Calculated properties

ordered Hf$_{0.5}$Zr$_{0.5}$O$_2$ (space group #7), Ta incorporated on the Hf sublattice (TaHf), polar orthorhombic phase, Hf and Zr in alternate (001) planes, charge -2, spin 1/2, about C1 symmetry, nucleus: Ta with 6 O at 2.06 to 2.36 Å, part of the defect and with the most spin by HSE06 (remark: transition-metal guests' couplings missed their lab check; this charge is never the stable one; the orbital term is left out, and may be large; the isotropic part lacks core polarization; in a test radical the isotropic part was over 25% off the all-electron value) -> A$_{dip}$(¹⁸¹Ta) (A∥ = A$_{iso}$ + 2A_dip) 46.2 MHz